Calculated properties

crystal & system & theory & remark & lowest spin population on an individual bromine atom from Hirshfeld analysis & maximum Hirshfeld spin population on a single Br atom \\
\hline
gaseous ZrCpBr3⁺ & doublet, cation of: tribromo(cyclopentadienyl)zirconium & ωB97X-D3(BJ) & - & 0.02 & 0.25 \\
gaseous GeClBr3⁺ & doublet, cation of: tribromochlorogermane & ωB97X-D3(BJ) & - & -0.01 & 0.50 \\
gaseous WClBr2⁺ & triplet, cation of: dibromochlorotungsten & ωB97X-D3(BJ) & a ground state's spin is unsure & 0.05 & 0.15 \\